| Formula | Space group | Theory | Remark | E_f [eV/atom] |
|---|---|---|---|---|
| Pd3GaBiS2 | R-3m | PBEsol | doubtful: it includes the strain energy of another functional's geometry | -0.36 |
| orthorhombic ordered Zr0.5Ti0.5Si | Pmmm | PW91 | doubtful: it includes the strain energy of another functional's geometry | -0.50 |
| trigonal SnTaS2Se2 | P3m1 | LDA | doubtful: it includes the strain energy of another functional's geometry | -0.54 |
| trigonal ordered MoSe1.5Te0.5 | P3m1 | r²SCAN+rVV10 | doubtful: it includes the strain energy of another functional's geometry | -0.61 |
| Cu5CdO6 | Cm | MACE-MPA-0 (machine-learned potential) | - | -0.65 |
| In6GaSb | P-6m2 | PBE | - | 0.04 |
| orthorhombic Gd3RuRh4 | Cmcm | PBE+U | - | -0.41 |
| Sr2TiMnS6 | Fm-3m | LDA | - | -1.40 |